B3LYP-D4/C-PCM run on first transition state in the aqueous cleavage of the Ge-F bond of [GeF4-F]⁻ by water, 3 further explicit waters, in pure water, associative path; at this point: Ge-O forms finished: Ge-F distance (bond to the leaving group) = 1.768 Å, magnitude of the imaginary frequency = 56 cm-1, Ge-O distance (forming bond) = 3.286 Å, angle between the forming bond and the bond to the leaving group = 67 degrees
HSE06-D3(BJ)//r2SCAN+rVV10 run on fluorinated α-Al2O3(0001), with 10.2 F per nm², reaction Al(acac)2* + F* → Al vacancy + AlF(acac)2(g) at a top Al atom (originally bonded to 3 F and 3 O), in a rebuilt form of the surface, 1.37 nm² cell (remark: not checked against measurements; crowded by its periodic images; the starting site has a lower form; the surface has many rebuilt forms, and lower ones may exist) finished: desorption energy of the etch product = 5.79 eV
DD-r2SCAN run on HfZrO₄ (Pc), W_{Hf}, total spin moment of 2 μB in the -2 charge state and 1 μB in the -3 charge state (remark: one charge is never the lowest (negative U); such values missed their lab check) finished: relaxation energy (charge -2, from the geometry of charge -3) = 1.33 eV, Huang Rhys factor (charge -2, from the geometry of charge -3) = 58, effective phonon energy (charge -2, along the -2/-3 configuration coordinate) = 19 meV, effective phonon energy (charge -3, along the -2/-3 configuration coordinate) = 17 meV
harmonic transition-state theory on rev-vdW-DF2 run on the reaction Zn(C2H5)2* → Zn(C2H5)* + C2H5* on Mo(110) precovered with 10.7 F per nm², 1.12 nm² cell (remark: this method missed its lab check on clean surfaces' barriers; the layer has a lower arrangement that the search missed; the layer rearranges into a higher form than its reference, and a lower one may exist; no saddle, as the path falls straight to the products; may be too fast, as any rise to the separated fragments isn't counted) finished: log10 of the reaction probability per collision from the gas (300 °C, if the layer doesn't block it) = 0.0
vdW-DF2 run on HCN adsorbate on the clean (111) surface of copper, adsorbed as the whole molecule, 1.14 per square nanometre (remark: the same calculation in r2SCAN+rVV10 missed its lab check) finished: adsorption energy (negative if bound) = -0.15 eV
ωB97M-V//r2SCAN+rVV10 run on acetic acid adsorbed on dried amorphous SiO2, with strained, exposed Si and 1.4 free OH per nm², adsorbed as the whole molecule, 0.69 per square nanometre (remark: the same calculation in r2SCAN+rVV10 missed its lab check; one small patch, and a learned potential made the glass; the surface is metastable, as it has a lower form; at best metastable, as a reacted form is lower in r2SCAN+rVV10) finished: adsorption energy (negative if bound) = -1.42 eV
r2SCAN on HSE06 geometries run on diamond cubic Si (Fd-3m), Sn_{Si}-Hᵢ pair, charge 0, spin 1/2, about C3v symmetry, nucleus: Si with 1 H at 1.56 Å, 3 Si at 2.34 to 2.35 Å and 1 Sn at 2.83 Å, 2.83 Å from the atom with the most spin (remark: this charge is never the stable one; sensitive to the k-mesh) finished: net spin on the atom (in its Voronoi cell) = 0.058 electrons
RPBE + Boltzmann transport run on YRu₂Si₂ (I4/mmm) (remark: the same calculation in r2SCAN missed its lab check) finished: phonon-limited resistivity at 295 K (along a) = 20.0 μΩ cm, phonon-limited resistivity at 295 K (along c) = 11.7 μΩ cm, phonon-limited resistivity at 295 K (averaged over directions) = 16.2 μΩ cm
r2SCAN on r2SCAN+rVV10 geometries run on In₂O₃(111) (bixbyite, hydroxylated, bridging OH: 3.4 nm⁻²), C atom (in C3H9Si; bonded to 3 H and Si; one of 3 alike) of the adsorbed product of the step O-H* + SiMe3(NMe2) → O-SiMe3* + HNMe2, coverage 0.56 × 10¹⁴ cm⁻² (remark: the product may have lower forms) finished: Bader charge of C (ground state) = -0.71 e, Bader charge of C (with the core hole, counting its charge) = -1.39 e, adsorbate's gain of Bader electrons with the core hole (which overstates the charge transfer) = 0.11, range of the initial-state C 1s shifts over the like atoms (highest less lowest) = 0.38 eV
DFT-PBEsol run on CsCl-type RuAl(110) / 6 atomic planes of rock-salt TiN(001) / CsCl-type RuAl(110) junction, layers given from bottom to top, coincidence supercell of 7:10:7 surface cells, strain ≤ 0.9%, close-packed directions rotated by 9° then 9° from one crystal to the next (remark: the same calculation in r2SCAN missed its lab check; an idealized interface) finished: work of adhesion (between the TiN and the upper RuAl) = 2.25 J/m²
PBE0-D3(BJ)/SMD//B3LYP-D4 run on Si–O bond cleavage in Si(OH)F₂-OSiH₃ (SiO₂ cluster model) by HF with HCl in aqueous solution, explicit solvation by 3 extra waters, 1 molar etchant in preassociated form, associative channel (remark: this method missed its lab check) finished: Gibbs energy barrier at 25 °C (largest rise from the reactants or any minimum reached first) = 51.3 kJ/mol, log10 of the Eyring rate per bond in s⁻¹ (25 °C, 1 mol/L of preassociated etchant) = 3.8
optB88-vdW//rev-vdW-DF2 run on Al(CH₂CHCH₂)(N(CH₃)₂) adsorbed on Al/Co-terminated CoAl(110) (remark: the same calculation in rev-vdW-DF2 missed its lab check) finished: formation energy (against Al(s), CH4(g), NH3(g) and H2(g)) = 2.13 eV
DD-PBE0 run on peroxide state of self-trapped holes (charge +2) in amorphous Ga-Zn oxide with cation ratio Ga:Zn = 1:5, avg. of sites at the VB top (remark: a learned potential made the glass; not checked against measurements, and a related check on crystals missed) finished: transition level below conduction band (+2/0) = 2.40 eV, transition level above valence band (+2/0) = 1.21 eV
DFT-PBEsol run on Ru (P6₃/mmc), atomic F_ads on the (0001) face, one F atom for each 8.1 Å of step, attached to 2 Ru on the edge of the square-microfaceted close-packed A step, on a non-reconstructed (01-19) vicinal face whose terraces average 10.5 Å across and are bounded alternately by A and B steps finished: height above the unrelaxed step edge = 1.33 Å, offset from the unrelaxed step edge towards the lower terrace = 0.70 Å, shortest F-Ru distance = 2.09 Å
r2SCAN+rVV10//rev-vdW-DF2 run on the reaction CH2C(O)CHC(CH2)O* → CH2C(CH)O* + CH2CO* on Ni(111) (remark: not checked against measurements) finished: reaction energy (each species adsorbed separately) = 1.05 eV
DFT-r2SCAN run on MgNi3B2 (P6422), r2SCAN structure finished: ballistic conductance per area (across the (0001) plane) = 0.225 ×10¹⁵ S/m², ballistic conductance per area (across the (10-10) plane) = 0.143 ×10¹⁵ S/m², ballistic conductance per area (across the (11-20) plane) = 0.145 ×10¹⁵ S/m², ballistic conductance per area (across the (10-11) plane) = 0.171 ×10¹⁵ S/m²
DD-r2SCAN run on 4H-SiC (P63mc), interstitial H next to interstitial N, net spin 1 μB at charge +1 and 0 μB at charge 0 finished: mass-weighted displacement ΔQ between the charge states (+1/0) = 0.70 amu^½ Å, largest displacement of an atom between the charge states (+1/0) = 0.06 Å
r2SCAN+rVV10 run on initially bare Ir(100), after adsorbing 20.4 H per nm², 1.18 nm² cell finished: mean Bader charge before the modification (surface Ir bonded to 3 H of the added atoms) = -0.06 e, mean Bader charge after the modification (surface Ir bonded to 3 H of the added atoms) = 0.14 e, mean length of the intact back bonds to Ir before the modification (surface Ir bonded to 3 H of the added atoms) = 2.673 Å, mean length of the intact back bonds to Ir after the modification (surface Ir bonded to 3 H of the added atoms) = 2.704 Å
ωB97X-D3(BJ) run on gaseous ICN⁻, doublet, anion of: cyanogen iodide finished: zero-point energy = 0.160 eV
r2SCAN on r2SCAN+rVV10 geometries run on amorphous HfO₂ surface at a coverage of 6.7 OH per nm², surface O atom (bonded to H and Hf, and to Hf of the adsorbate; accepting an H bond from O; 1.7 Å below the adsorbate-free surface's top heavy atom) beside the adsorbed product of the step O-H* + Hf(NMe2)4 → O-Hf(NMe2)3* + HNMe2, coverage 0.84 × 10¹⁴ cm⁻² (remark: one small patch, and a learned potential made the glass; the product may have lower forms) finished: Bader charge of O (ground state) = -1.32 e, Bader charge of O (with the core hole, counting its charge) = -0.83 e
CCSD(T)//PBE0-D3(BJ) run on the gas-phase reaction SiBr2(CH3)2 → SiBr2CH3 + CH3 (remark: not checked against measurements) finished: reaction enthalpy at 298 K = 381.8 kJ/mol
B2GP-PLYP-D3(BJ)//ωB97X-D3(BJ) run on gas-phase dissociative electron attachment e⁻ + Ta(tBu)F4 → Ta(tBu)F3 + F⁻ (remark: not checked against measurements) finished: thermochemical threshold energy at 0 K = 2.77 eV
DFT-PBEsol run on B1-TaN(111)/fcc-Cu(111) interface with Ta-terminated TaN, bottom-to-top order, 9:13 surface-cell match, maximum strain 1.2%, 14° twist between close-packed rows of successive crystals (remark: the same calculation in r2SCAN missed its lab check; an idealized interface) finished: work of adhesion (between the lower TaN and the upper Cu) = 4.25 J/m²
r2SCAN+rVV10 run on HfCp(NMe2)3 adsorbed on a free sheet of graphene, adsorbed as the whole molecule, 0.77 per square nanometre finished: net Bader charge on the adsorbate = 0.01 e, work function change on adsorption = -0.13 eV
B2GP-PLYP-D3(BJ)//ωB97X-D3(BJ) run on gas-phase dissociation V(OiPr) → V + OiPr (remark: not checked against measurements; a ground state's spin is unsure) finished: bond dissociation energy at 0 K = 3.83 eV
r2SCAN + Landauer transport run on Si-terminated fluorite CoSi2(111) / B20 CoSi(001) junction, bottom-to-top order, 5:3 surface-cell match, maximum strain 2.5%, 7° twist between close-packed rows of successive crystals (remark: this method missed its lab check on sharp joins of pure metals; an idealized interface; sensitive to the cell, as the crystal has few channels) finished: specific resistance of one spin channel alone (spin up) = 67.5 fΩ m², specific resistance of one spin channel alone (spin down) = 46.5 fΩ m²
r2SCAN+rVV10//rev-vdW-DF2 run on CH₃CH(CH₃)O-covered Al-terminated Al₃Ti(110), 1.4 nm² surface supercell (remark: not checked against measurements; the surface itself rearranges; at best metastable in rev-vdW-DF2; may be far too high, as forms that rebuild the surface were set aside) finished: mean formation energy per adsorbate (7.1 per nm², against CH4(g), H2O(g) and H2(g)) = 1.93 eV
DFT-HSE06 run on zircon-type HfSiO₄, V_{Hf}-V_{O} pair, charge -3, spin 1/2, about Cs symmetry, nucleus: Hf with 7 O at 1.97 to 2.28 Å, 3.11 Å from the atom with the most spin finished: net spin on the atom (in its Voronoi cell) = 0.043 electrons, net p spin on the atom (in its PAW sphere) = 0.001 electrons, net d spin on the atom (in its PAW sphere) = 0.015 electrons
DFT-r2SCAN run on wurtzite GaN (P6₃mc), Hᵢ, charge -1, C3v symmetry, local vibrational mode: the highest of 2, 2-fold degenerate finished: share of the mode's kinetic energy (on the defect's H) = 0.96
DFT-r2SCAN run on amorphous In-Ga oxide (In:Ga = 1:1), O atom (bonded to 3 In and 1 Ga; 3.94 Å from the defect) at interstitial H (charge -1; as H on metal; nearest metals In at 1.8 Å, Ga at 2.1 Å, In at 2.3 Å, Ga at 3.3 Å and In at 3.4 Å) (remark: such values missed their lab check; a learned potential made the glass; usually not the lowest form at this charge; the sign means little, as η is near 1) finished: quadrupole coupling C_Q of ¹⁷O = -1.85 MHz, field-gradient asymmetry η = 0.92
r2SCAN + SOC + Boltzmann transport with a constant mean free path run on NiAs-type IrSn (P63/mmc), r2SCAN structure (remark: the same calculation in r2SCAN missed its lab check) finished: apparent carrier density from the size of the mean Hall coefficient at 295 K = 7.69 ×10²² cm⁻³, Hall mobility at 295 K per nm of mean free path = 0.712 cm²/(V s)
rev-vdW-DF2 run on F in place of one Si atom 1.5 Å below the Si-terminated CoSi2(111) surface (remark: this method missed its lab check on pure metals; the thin clean slab is slightly more stable with its upper planes slid; metastable, as the impurity lies over 1 eV lower away from the site) finished: substitution energy (F taken from gaseous HF minus ½ H2, Si returned to solid Si) = 2.96 eV, segregation energy (from the like site 6.1 Å deep, negative if this site is favored) = 0.20 eV